[transition-state theory on optB88-vdW//r2SCAN+rVV10] amorphous Al2O3 with 7.2 OH per nm², WF6 adsorbed, 1.11 nm² cell (remark: not checked against measurements; includes a surface proton's move; one patch of a glass that a learned potential made; the slab has a lower form): Arrhenius Ea for molecular desorption at 250 °C = 1.52 eV, log10(k_des/s⁻¹) for molecular desorption at 150 °C = 0.4, log10(k_des/s⁻¹) for molecular desorption at 250 °C = 3.9, log10(k_des/s⁻¹) for molecular desorption at 350 °C = 6.3, log10(k_des/s⁻¹) for molecular desorption at 450 °C = 7.9
[RPBE//rev-vdW-DF2] decomposition of adsorbed cyclic CH(SiCl)CHCHCHCH to adsorbed cyclopentadienyl and adsorbed SiCl on the silicon-terminated (011) surface of RhSi in the MnP structure (axes ordered b < a < c) (remark: not checked against measurements): ΔEr (each adsorbed species calculated separately) = -0.03 eV